Sb atom occupying an W site in amorphous Ni55W45, avg. over sites | RPBE on r²SCAN geometries (remark: not checked against measurements; a learned potential made the glass; only 1 site gave a value; sites were chosen for an easy hop of the host's atom) | Em into a neighbouring V_W: 0.24 eV
Au atom occupying an W site in amorphous WSi2, avg. over sites | RPBE on r²SCAN geometries (remark: not checked against measurements; a learned potential made the glass; sites were chosen for an easy hop of the host's atom) | Em into a neighbouring V_W: 0.73 eV